Within harmonic transition-state theory on RPBE//rev-vdW-DF2, Rh(cyclohexa-1,3-diene)_ads → Rh_ads + cyclohexa-1,3-diene_ads on the (100) facet of rhodium (chd: 1,3-cyclohexadiene) (remark: the barrier may be far too high, as the path may not begin at the reactant's lowest pose; DFT didn't follow the whole path) is found to have a decadic logarithm of the forward rate coefficient in s⁻¹ at 200 °C of -2.1, a decadic logarithm of the forward rate coefficient in s⁻¹ at 300 °C of 0.6, a decadic logarithm of the forward rate coefficient in s⁻¹ at 400 °C of 2.6 and a log10 of the reverse rate coefficient in s⁻¹ per surface site at 300 °C, for unit coverages of the reacting species of 0.7. Within harmonic transition-state theory on r2SCAN+rVV10//rev-vdW-DF2, the reaction cyclo[CH(O)CHCHCHCH]* → (Cp)* + O* on Ir(100) (remark: the same calculation in rev-vdW-DF2 missed its lab check on barriers) is found to have a decadic logarithm of the forward rate coefficient in s⁻¹ at 200 °C of 5.8, a decadic logarithm of the forward rate coefficient in s⁻¹ at 300 °C of 7.1, a decadic logarithm of the forward rate coefficient in s⁻¹ at 400 °C of 8.1 and a log10 of the reverse rate coefficient in s⁻¹ per surface site at 300 °C, for unit coverages of the reacting species of -0.9. Within harmonic transition-state theory on RPBE//rev-vdW-DF2, the reaction Ru(C2H5)Cl(CO)3* + H* → RuCl(CO)3* + C2H6* on Al/Ru-terminated RuAl(110) (remark: a ligand is bound by another atom than usual) is found to have a log10 of the site-normalized forward rate constant in s⁻¹ at unit coverages, 200 °C of -4.2, a log10 of the site-normalized forward rate constant in s⁻¹ at unit coverages, 300 °C of -0.8 and a log10 of the site-normalized forward rate constant in s⁻¹ at unit coverages, 400 °C of 1.6. loss of one Cl atom from adsorbed AlHCl2 to the surface, forming AlHCl* and Cl*, on Al-terminated Ni2Al3(10-11) was studied in harmonic transition-state theory on r2SCAN+rVV10//rev-vdW-DF2 (remark: the same calculation in rev-vdW-DF2 missed its lab check on barriers), where its decadic logarithm of the forward rate coefficient in s⁻¹ at 200 °C equals 9.0, its decadic logarithm of the forward rate coefficient in s⁻¹ at 300 °C equals 9.6, its decadic logarithm of the forward rate coefficient in s⁻¹ at 400 °C equals 10.1, its log10 of the reverse rate coefficient in s⁻¹ per surface site at 300 °C, for unit coverages of the reacting species equals 7.9 and its log10 of the reaction probability per gas-surface collision at 300 °C equals 0.0. Within harmonic transition-state theory on optB88-vdW//rev-vdW-DF2, the reaction TiBr4* + H* → TiBr3* + HBr* on Al-terminated Al3Ti(110) precovered with 17.1 H per nm² (1.4 nm² cell) (remark: the same calculation in rev-vdW-DF2 missed its lab check on clean surfaces' barriers; the barrier may be too high, as the path starts above the reactants' lowest state; the layer rearranges into a higher form than its reference, and a lower one may exist; the search may have missed a lower arrangement of the layer; may be too fast, as any rise to the separated fragments isn't counted) is found to have a log10 of the site-normalized forward rate constant in s⁻¹ at unit coverages, 200 °C of -11.4, a log10 of the site-normalized forward rate constant in s⁻¹ at unit coverages, 300 °C of -6.9 and a log10 of the site-normalized forward rate constant in s⁻¹ at unit coverages, 400 °C of -3.8. Within harmonic transition-state theory on optB88-vdW//rev-vdW-DF2, the surface dissociation step Hf(NH3)Br4* + * → Hf(NH2)Br4* + H* on Hf/N-terminated HfN(100) (remark: the same calculation in rev-vdW-DF2 missed its lab check on barriers; a much lower path may exist) is found to have a decadic logarithm of the forward rate coefficient in s⁻¹ at 200 °C of -4.8, a decadic logarithm of the forward rate coefficient in s⁻¹ at 300 °C of -1.9, a decadic logarithm of the forward rate coefficient in s⁻¹ at 400 °C of 0.2 and a log10 of the reverse rate coefficient in s⁻¹ per surface site at 300 °C, for unit coverages of the reacting species of -8.4. the transfer of one hydrogen atom from SiHCl3* to the surface, leaving SiCl3*, on CoSi(100) (Co/Si-terminated, 3.4 preadsorbed CH2CHCH2/nm²) (1.17 nm² cell) was studied in harmonic transition-state theory on rev-vdW-DF2 (remark: this method missed its lab check on clean surfaces' barriers; the layer rearranges into a higher form than its reference, and a lower one may exist; may be too fast, as any rise to the separated fragments isn't counted), where its decadic logarithm of the forward rate coefficient in s⁻¹ at 200 °C equals 12.4, its decadic logarithm of the forward rate coefficient in s⁻¹ at 300 °C equals 12.6, its decadic logarithm of the forward rate coefficient in s⁻¹ at 400 °C equals 12.7 and its log₁₀ of the reaction probability per gas-surface collision at 300 °C, without blocking by the layer equals 0.0. Within harmonic transition-state theory on rev-vdW-DF2, the CH2CH* → CH2C* + H* step on the (001) face of Al/Cu-terminated η2-CuAl, indexed with b < c < a (remark: this method missed its lab check on barriers) is found to have a decadic logarithm of the forward rate coefficient in s⁻¹ at 200 °C of -0.7, a decadic logarithm of the forward rate coefficient in s⁻¹ at 300 °C of 1.8, a decadic logarithm of the forward rate coefficient in s⁻¹ at 400 °C of 3.5 and a log10 of the reverse rate coefficient in s⁻¹ per surface site at 300 °C, for unit coverages of the reacting species of 5.4. the reaction (CH3)2NNH2* → N(CH3)2* + NH2* on Ru(0001) precovered with 5.9 CH3 per nm² (1.02 nm² cell) was studied in harmonic transition-state theory on RPBE//rev-vdW-DF2 (remark: may be too fast, as any rise to the separated fragments isn't counted; the reactant is unbound in this method, so this means little), where its decadic logarithm of the forward rate coefficient in s⁻¹ at 200 °C equals 2.5, its decadic logarithm of the forward rate coefficient in s⁻¹ at 300 °C equals 4.2 and its decadic logarithm of the forward rate coefficient in s⁻¹ at 400 °C equals 5.3. the bond-breaking step CH2NC* → CH2* + CN* on C54-TiSi2(131) (a < b < c) terminated in Si/Ti was studied in harmonic transition-state theory on rev-vdW-DF2 (remark: this method missed its lab check on barriers), where its decadic logarithm of the forward rate coefficient in s⁻¹ at 200 °C equals 2.7, its decadic logarithm of the forward rate coefficient in s⁻¹ at 300 °C equals 4.4, its decadic logarithm of the forward rate coefficient in s⁻¹ at 400 °C equals 5.7 and its log10 of the reverse rate coefficient in s⁻¹ per surface site at 300 °C, for unit coverages of the reacting species equals -3.0. AlH(N(CH3)3)* → Al(N(CH3)3)* + H* on Al-terminated NiAl(100) was studied in harmonic transition-state theory on optB88-vdW//rev-vdW-DF2 (remark: the same calculation in rev-vdW-DF2 missed its lab check on barriers), where its decadic logarithm of the forward rate coefficient in s⁻¹ at 200 °C equals 10.4, its decadic logarithm of the forward rate coefficient in s⁻¹ at 300 °C equals 10.9, its decadic logarithm of the forward rate coefficient in s⁻¹ at 400 °C equals 11.3 and its log10 of the reverse rate coefficient in s⁻¹ per surface site at 300 °C, for unit coverages of the reacting species equals 7.1. the reaction Al(CH3CH(CH2)CH3)I* → Al(CH3CH(CH2)CH3)* + I* on Al/Cu-terminated θ-CuAl2(101) was studied in harmonic transition-state theory on optB88-vdW//rev-vdW-DF2 (remark: the same calculation in rev-vdW-DF2 missed its lab check on barriers), where its decadic logarithm of the forward rate coefficient in s⁻¹ at 200 °C equals 9.1, its decadic logarithm of the forward rate coefficient in s⁻¹ at 300 °C equals 9.7, its decadic logarithm of the forward rate coefficient in s⁻¹ at 400 °C equals 10.1 and its log10 of the reverse rate coefficient in s⁻¹ per surface site at 300 °C, for unit coverages of the reacting species equals 9.8. the reaction Mo(PhEt)2* → Mo(PhEt)* + PhEt* on Mo(110) precovered with 4.6 H per nm² (1.75 nm² cell, PhEt: ethylbenzene) was studied in harmonic transition-state theory on RPBE//rev-vdW-DF2 (remark: the path may rise further; only an estimate, as no saddle converged; may be too fast, as any rise to the separated fragments isn't counted; the reactant is unbound in this method, so this means little), where its decadic logarithm of the forward rate coefficient in s⁻¹ at 200 °C equals 0.0, its decadic logarithm of the forward rate coefficient in s⁻¹ at 300 °C equals 2.1 and its decadic logarithm of the forward rate coefficient in s⁻¹ at 400 °C equals 3.6. Within harmonic transition-state theory on RPBE//rev-vdW-DF2, the elementary step IrF6* → IrF5* + F* on IrAl(110) (Al/Ir termination, Ir precoverage 15.6 nm⁻²) (1.02 nm² cell) (remark: DFT didn't follow the whole path; may be too fast, as any rise to the separated fragments isn't counted) is found to have a decadic logarithm of the forward rate coefficient in s⁻¹ at 200 °C of 2.4, a decadic logarithm of the forward rate coefficient in s⁻¹ at 300 °C of 4.2, a decadic logarithm of the forward rate coefficient in s⁻¹ at 400 °C of 5.4 and a log10 of the reaction probability per gas-surface collision at 300 °C of -0.1. Within harmonic transition-state theory on optB88-vdW//rev-vdW-DF2, Br migration from adsorbed ZrBr4 to adsorbed Al(N(CH3)2)3 to give Al(N(CH3)2)3Br* + ZrBr3* on Al-terminated D023-ZrAl3(110) (remark: the same calculation in rev-vdW-DF2 missed its lab check on barriers) is found to have a log10 of the site-normalized forward rate constant in s⁻¹ at unit coverages, 200 °C of -0.4, a log10 of the site-normalized forward rate constant in s⁻¹ at unit coverages, 300 °C of 2.0, a log10 of the site-normalized forward rate constant in s⁻¹ at unit coverages, 400 °C of 3.7 and a log10 of the reverse rate coefficient in s⁻¹ per surface site at 300 °C, for unit coverages of the reacting species of 9.7. the transfer of one chlorine atom from AlCl3* to the surface, leaving AlCl2*, on RhAl(110) (Al/Rh-terminated, 3.0 preadsorbed CH2CHCH2/nm²) (1.01 nm² cell) was studied in harmonic transition-state theory on rev-vdW-DF2 (remark: this method missed its lab check on clean surfaces' barriers; may be too fast, as any rise to the separated fragments isn't counted), where its decadic logarithm of the forward rate coefficient in s⁻¹ at 200 °C equals 4.9, its decadic logarithm of the forward rate coefficient in s⁻¹ at 300 °C equals 6.3, its decadic logarithm of the forward rate coefficient in s⁻¹ at 400 °C equals 7.3 and its log₁₀ of the reaction probability per gas-surface collision at 300 °C, without blocking by the layer equals 0.0. Within harmonic transition-state theory on r2SCAN+rVV10//rev-vdW-DF2, the reaction Co(iPr-amd)2* → Co(CH3CH(CH3)NC(CH2)NCH(CH3)CH3)(iPr-amd)* + H* on Si-terminated CoSi2(111) precovered with 4.0 CH3 per nm² (1.49 nm² cell, iPr-amd: N,N'-diisopropylacetamidinate) (remark: the same calculation in rev-vdW-DF2 missed its lab check on clean surfaces' barriers; may be too fast, as any rise to the separated fragments isn't counted; may be bound too weakly, as this method favours another spin) is found to have a decadic logarithm of the forward rate coefficient in s⁻¹ at 200 °C of -1.6, a decadic logarithm of the forward rate coefficient in s⁻¹ at 300 °C of 0.8, a decadic logarithm of the forward rate coefficient in s⁻¹ at 400 °C of 2.5 and a log₁₀ of the reaction probability per gas-surface collision at 300 °C, without blocking by the layer of -10.8. Within harmonic transition-state theory on rev-vdW-DF2, the reaction Pt(CH2CHCH2)* + O* → Pt(CH2CHCH)* + OH* on Pt(111) (remark: this method missed its lab check on barriers) is found to have a log10 of the site-normalized forward rate constant in s⁻¹ at unit coverages, 200 °C of -0.3, a log10 of the site-normalized forward rate constant in s⁻¹ at unit coverages, 300 °C of 2.0, a log10 of the site-normalized forward rate constant in s⁻¹ at unit coverages, 400 °C of 3.7 and a log10 of the reverse rate coefficient in s⁻¹ per surface site at 300 °C, for unit coverages of the reacting species of 4.2. the reaction AlH3(N(CH3)3)* → AlH3* + N(CH3)3* on Al/Co-terminated CoAl(110) precovered with 6.6 CO per nm² (0.91 nm² cell) was studied in harmonic transition-state theory on rev-vdW-DF2 (remark: this method missed its lab check on clean surfaces' barriers; no saddle, and the path may rise further; may be too fast, as any rise to the separated fragments isn't counted), where its decadic logarithm of the forward rate coefficient in s⁻¹ at 200 °C equals 0.7, its decadic logarithm of the forward rate coefficient in s⁻¹ at 300 °C equals 3.1, its decadic logarithm of the forward rate coefficient in s⁻¹ at 400 °C equals 4.7 and its log₁₀ of the reaction probability per gas-surface collision at 300 °C, without blocking by the layer equals 0.0. the surface reaction SiHCl3_ad → SiHCl2_ad + Cl_ad on Si-terminated NbSi2(10-12) in the presence of 5.2 coadsorbed I per nm² (1.53 nm² cell) was studied in harmonic transition-state theory on optB88-vdW//rev-vdW-DF2 (remark: the same calculation in rev-vdW-DF2 missed its lab check on clean surfaces' barriers; the surface itself rearranges), where its decadic logarithm of the forward rate coefficient in s⁻¹ at 200 °C equals -6.1, its decadic logarithm of the forward rate coefficient in s⁻¹ at 300 °C equals -3.0 and its decadic logarithm of the forward rate coefficient in s⁻¹ at 400 °C equals -0.8. the MoCl* to Mo* + Cl* step over Si-terminated Mo3Si(110) pre-covered by O at 5.9 per nm² (1.35 nm² cell) was studied in harmonic transition-state theory on rev-vdW-DF2 (remark: this method missed its lab check on clean surfaces' barriers; the barrier may be too high, as the path starts above the reactants' lowest state; the layer rearranges into a higher form than its reference, and a lower one may exist), where its decadic logarithm of the forward rate coefficient in s⁻¹ at 200 °C equals 0.3, its decadic logarithm of the forward rate coefficient in s⁻¹ at 300 °C equals 2.4 and its decadic logarithm of the forward rate coefficient in s⁻¹ at 400 °C equals 3.9.